Calculated properties

[r²SCAN] Li4FeN2 (C2/m): crystallographic density Dx = 2.57 g/cc, cohesive energy per atom = 3.26 eV/atom
[HSE06] defect chalcopyrite Ga₂HgS₄: net magnetic moment μ = 0.00 μB per atom
[r²SCAN] BaPdSb (P63/mmc): atomic volume = 30.2 Å3/atom
[r²SCAN] calcite-type ScBO3 (R-3c): static relative permittivity = 13.1
[r2SCAN+rVV10] orthorhombic O₃Rb₂Sn (Cmcm, No. 63): atomic volume = 18.8 Å3/atom
[r2SCAN+rVV10] vacancy-ordered double perovskite Cl₆Cs₂Hf: frequency of the highest optical mode at q = 0 neglecting LO–TO splitting = 330 1/cm, wavenumber of the most intense Raman band in the 120–400 cm⁻¹ region = 168 1/cm, dS/dΩ of the strongest Raman line within 120–400 cm⁻¹ = 209.1 10⁻⁹ per cm and steradian, total Raman scattering efficiency in the 120–400 cm⁻¹ range (excluding LO modes) = 308.0 10⁻⁹ per cm and steradian, peak area of the strongest Raman mode in the 120–400 cm⁻¹ region normalized to the area of the entire spectrum = 63 %
[r²SCAN] monoclinic NaNbO₆Rh₂ (C2/m, No. 12): atomic volume = 13.4 Å3/atom
[r2SCAN+U] tetragonal F₄Li₄MnO (I4/mmm, No. 139): net magnetic moment μ = 0.00 μB per atom